Computed values

AgAuSn in F-43m, neutral Au vacancy, 24-atom cell by HSE12s → D(E) averaged from about 0.4 eV below to about 0.4 eV above E_F 0.340 states/eV per atom
Au2CaMg in #166, (10-10) face, 9.4 Å thin film by r²SCAN+SOC (remark: doubtful: it includes the strain energy of another functional's geometry) → surface energy per unit area 0.91 J/m²